First-principles data

DFT-PBEsol gives SrTiGeO5 (P2_1/c) (+1.2% equibiaxial strain in (001)) (remark: doubtful) a hole conductivity effective mass (directional harmonic mean) of 2.662 m0.
DFT-PBE gives Ba3B2As4 (P212121) (+2% biaxial strain in the (010) plane) a hole conductivity effective mass (directional harmonic mean) of 2.101 m0.
PW91 predicts that Cs2S3 (Cmc2_1) (shear strain of +1.8% between the [010] and [001] directions) has a hole conductivity effective mass (directional harmonic mean) of 3.394 m0, a strain energy per atom of 0.238 meV/atom and a shear stress σs of 0.121 GPa.
SCAN gives Hf2ZrTiO8 (Pmm2) (under 1.5 GPa pressure) a hole conductivity effective mass (directional harmonic mean) of 1.612 m0.
MS2 gives TiO2 (Fm-3m) (cell parameters taken from ZrO2) a hole conductivity effective mass (directional harmonic mean) of 0.569 m0. Experiment gives unstrained TiO2 (anatase, I41/amd) a hole mass of 0.8 m_e (298 K).
DFT-r2SCAN gives ZrSiO4 (P4/nbm) (shear strain of +3% between the [100] and [001] directions) (remark: doubtful) a hole conductivity effective mass (directional harmonic mean) of 1.949 m0.
GLLB-SC predicts that Ruddlesden-Popper Sr2ZrO4 (I4/mmm) (remark: doubtful) has a hole conductivity effective mass (directional harmonic mean) of 1.721 m0.
DFT-r2SCAN gives ordered Ge0.375Si0.625 (Amm2) (-1% equibiaxial strain in (100)) a hole conductivity effective mass (directional harmonic mean) of 0.182 m0.
DFT-r2SCAN gives GeBiSbTe4 (R3m) a hole conductivity effective mass (directional harmonic mean) of 0.403 m0.
DFT-PBE predicts that InGaP2 (P3m1) (-1.5% biaxial strain in the (10-10) plane) has a hole conductivity effective mass (directional harmonic mean) of 0.176 m0, a strain energy per atom of 4.813 meV/atom and an average in-plane stress (σxx + σyy)/2 (tensile > 0) of -2.144 GPa.
DFT-PBE predicts that ordered Al1.5Ga0.5O3 (R3) has a hole conductivity effective mass (directional harmonic mean) of 1.814 m0.
DFT-r2SCAN gives ordered Mg0.875Zn0.125O (P2/m) (shear strain of +3.6% between the [100] and [010] directions) (remark: doubtful) a hole conductivity effective mass (directional harmonic mean) of 2.311 m0.
PBE+rVV10L predicts that Cd2SSe (P-4m2) (-2.4% biaxial strain in the (001) plane) has a hole conductivity effective mass (directional harmonic mean) of 0.187 m0.
PBE+D3 gives LiCuS (P6_3/mmc) (+3% biaxial strain in (0001), no Poisson relaxation) a hole conductivity effective mass (directional harmonic mean) of 0.265 m0, a strain energy per atom of 20.16 meV/atom and an average in-plane stress (σxx + σyy)/2 (tensile > 0) of 6.839 GPa.
GLLB-SC predicts that ordered WS1.5Se0.5 (P3m1) (uniaxially strained by +1% along [11-20]) has a hole conductivity effective mass (directional harmonic mean) of 0.684 m0.
AM05 predicts that BaPbTi2O6 (Pmm2) (remark: doubtful: it relaxed to a cell whose proportions differ from the given one's by over 8%) has a hole conductivity effective mass (directional harmonic mean) of 1.188 m0.